Computed values

According to r2SCAN meta-GGA, RbAu3Te2 (space group P-3m1) has an E_form of -0.42 eV atom⁻¹. According to PET-OMat-S (machine-learned potential), Ba2Y2Zn3Ag5 (space group P1, triclinic) has an E_form of -0.25 eV atom⁻¹. At the SCAN+rVV10 level, Sr2CdO3 (space group Immm, orthorhombic) shows an E_form of -2.48 eV atom⁻¹. At the DFT (PBEsol) level, BaNiGa2 (space group R-3m, rhombohedral) shows an E_form of -0.41 eV atom⁻¹. At the optB88-vdW level, W2Mo2Te5Se3 (space group Pm, monoclinic) shows an E_form of -0.29 eV atom⁻¹. At the r2SCAN-L level, CuNb2Sb3 (space group P-4m2, tetragonal) shows an E_form of -0.18 eV atom⁻¹. According to r2SCAN meta-GGA, KAuS2 (space group P4/mbm, tetragonal) has an E_form of -0.72 eV atom⁻¹. According to DFT (PBEsol), In2Al2AsSb3 (space group Pmm2, orthorhombic) has an E_form of -0.13 eV atom⁻¹. According to PET-OMat-S (machine-learned potential), ZnIn2SnN4 (space group Pmm2, orthorhombic) has an E_form of 0.06 eV atom⁻¹. At the optB88-vdW level, Ta2VMo2 (space group R-3m, rhombohedral) shows an E_form of -0.09 eV atom⁻¹. At the r2SCAN meta-GGA level, HfAuAl (space group P-62m, hexagonal) shows an E_form of -0.64 eV atom⁻¹. At the DFT-LDA level, MgZn7Si4 (space group P-43m, cubic) shows an E_form of 0.17 eV atom⁻¹. According to HSE06 hybrid DFT, GaAlIn3BAs6 (space group Cm, monoclinic) has an E_form of -0.24 eV atom⁻¹. According to MS2, Rb2Te5 (space group C2/m, monoclinic) (remark: doubtful: it includes the strain energy of another functional's geometry) has an E_form of -0.59 eV atom⁻¹. At the PET-OMat-S (machine-learned potential) level, CuInSn (space group F-43m, cubic) shows an E_form of -0.01 eV atom⁻¹. According to PET-OMat-S (machine-learned potential), LiVTe2 (space group P63/mmc, hexagonal) has an E_form of -0.54 eV atom⁻¹.